near-interface Si vacancy, HfO2/SiO2 on (110) Si, 4.4 Å into the Si from interface 1, the upper (110) face of Si against SiO2, at a site bonded to 4 Si / HSE06 hybrid DFT (remark: one site in one model; a nearby site is lower; a lower state of another sort isn't counted; this method missed its lab check) / vertical level above valence band of Si (charge -1 to -2): 1.22 eV / relaxation energy after the vertical transition (charge -1 to -2): 0.31 eV / vertical level above valence band of Si (charge -2 to -1): 0.64 eV / relaxation energy after the vertical transition (charge -2 to -1): 0.27 eV / mass-weighted displacement ΔQ between the charge states (-1/-2): 2.6 amu^½ Å